{"formula": "an extra Mn atom in hydrogenated amorphous silicon nitride (SiN:H) with 20% H", "case": "charge +2, mean over cells' lowest sites", "xc": "r²SCAN", "remark": "the glass is a bond-switching model; the guest binds to a flaw of the glass in some cells", "Bader charge of Mn [e]": 1.39, "net spin moment [μB]": 5}
{"formula": "orthorhombic titanium monosilicide", "sg": "Pnma", "case": "substitutional Mn on the Si site (Mn_Si)", "xc": "r²SCAN", "Bader charge of Mn [e]": -0.76, "magnetic moment of Mn [μB]": 2.89, "relaxation volume [Å³]": 3.6, "shortest Mn-Si distance [Å]": 2.37, "shortest Mn-Ti distance [Å]": 2.57}